Calculated properties

- rhombohedral Ta(SeO3)F3 in R-3, (0001) slab: r2SCAN+rVV10 surface formation energy 0.1 J/m2
- monoclinic Bi2SeS2 in P2_1/m, (20-1) slab: r2SCAN+D4 surface formation energy 0.3 J/m2
- Li2CdSiTe4 in Pmn21, (110) surface: r2SCAN+rVV10 surface formation energy 0.3 J/m2
- HfC in P63/mmc, (10-10) surface: r²SCAN surface formation energy 2.5 J/m2 [expt.: HfC (phase not stated): mean surface energy = 1.825 J/m² (1773 K, multiphase equilibrium)]
- hexagonal Sc2Ni12Ge7 in P-6, (21-31) slab, NM calculation: r²SCAN surface formation energy 1.7 J/m2
- rhombohedral Nb6Ni16Ge3As4 in R-3m, (11-23) slab, NM calculation: r²SCAN surface formation energy 1.9 J/m2
- triclinic Cu3Ge2Nb2O12 in P-1, (001) slab: r2SCAN+U surface formation energy 0.5 J/m2
- tetragonal ordered Sn0.1Ge0.9 in I-4, (110) slab: r2SCAN+rVV10 surface formation energy 1.2 J/m2
- MgAl2SnN4 in P-421c, (111) surface: r²SCAN (remark: may be polar) surface formation energy 2.5 J/m2
- orthorhombic Pd5Pb3 in Pmma, (012) slab: r²SCAN surface formation energy 0.9 J/m2
- trigonal Si5C5H2 in P3m1, (01-12) slab: r2SCAN+rVV10 (remark: may be polar) surface formation energy 2.5 J/m2
- Bi12RhTa2ReO28 in P1, (10-1) surface: r²SCAN surface formation energy 0.6 J/m2
- ZnRuN2 in I-42d, (111) surface: r²SCAN surface formation energy 1.2 J/m2
- tetragonal Nb2B in I4/mcm, (111) slab: r²SCAN surface formation energy 3.0 J/m2
- La6O8(O2) in C2/m, (11-2) surface: r²SCAN surface formation energy 0.7 J/m2
- orthorhombic BeSiAs2 in Pna2_1, (010) slab: r²SCAN surface formation energy 0.9 J/m2
- tetragonal La4O5Te in I-4, (120) slab: r²SCAN (remark: may be polar) surface formation energy 0.9 J/m2
- Na10LiAl11O22 in Cm, (041) surface: r²SCAN (remark: may be polar) surface formation energy 1.4 J/m2
- orthorhombic LaOsO3 in Pnma, (201) slab: r²SCAN surface formation energy 1.1 J/m2
- LiScRh4Ga2 in R-3m, (01-18) surface: r²SCAN surface formation energy 1.8 J/m2
- rhombohedral HgIn2S4 in R3m, (01-15) slab: r2SCAN+rVV10 surface formation energy 0.5 J/m2
- monoclinic TlCrGeSeS3 in P2_1/m, (001) slab: r²SCAN surface formation energy 0.1 J/m2
- orthorhombic ZnSiN2 in Pna2_1, (100) slab: r²SCAN surface formation energy 2.1 J/m2
- PdRuSbTe3 in Pca21, (001) surface: r2SCAN+rVV10 surface formation energy 0.8 J/m2